Computed values

| Crystal | Symmetry | Case | Method | Remark | Result |
|---|---|---|---|---|---|
| Fe2Ge | I4/mmm | - | MACE-MPA-0 (machine-learned potential) | - | volume per atom 12.5 Å3/atom |
| rhombohedral Cu₂MgPdSc₄ | #166 | gold atom occupying a palladium lattice site (Au_Pd), 1 of 4 replaced | PBEsol | - | substitution energy 0.09 eV |
| cubic Ta₃W₅ | #229 | - | r²SCAN | - | volume per atom 16.5 Å3/atom |
| orthorhombic Cu₂Ge₃Sr₃ | #63 | neutral germanium self-interstitial (Geᵢ), simulation box of 32 atoms | HSE06 | - | density of states N(E) averaged over approximately EF ± 0.4 eV 0.395 states/eV per atom |
| monoclinic Au₃CaSn₃(010) slab | #11 | 7.0 Å slab | HSE06 | doubtful: it includes the strain energy of another functional's geometry | surface energy γ 0.55 J/m² |
| trigonal S₆Sn₃Te₂Ti | #156 | neutral sulfur vacancy (V_S) (site 5 of 6), simulation box of 36 atoms | rVV10 | - | density of states N(E) averaged over approximately EF ± 0.4 eV 0.351 states/eV per atom |
| Ba2Sr7 | P-3m1 | (10-11) surface, 10.5 Å film | MACE-MPA-0 (machine-learned potential) | - | surface energy γ 0.29 J/m² |
| tetragonal Hf₄PSi(101) slab | #124 | 10.1 Å slab | r2SCAN+SOC | - | work function φ 3.35 eV |